- charge-compensated La-doped tetragonal ZrO2 (P42/nmc) with La on 6.25% of cation sites and vacancies on 1.56% of O sites, coherent with the (111) plane of the polar phase at 0% biaxial strain, in its own most stable orientation, one SQS supercell (Zr30La2O63): r2SCAN+rVV10 (remark: this method missed its lab check) energy difference from the polar Pca2_1 film, E − E_film(Pca2_1) 1.4 meV per formula unit